Computed values

Ga4LuIn3O12 (R3, no. 146) by HSEsol (remark: doubtful: it includes the strain energy of another functional's geometry) => excess enthalpy over a mechanical mixture of R3 GaLuO3 and R3 GaInO3 1.050 meV atom⁻¹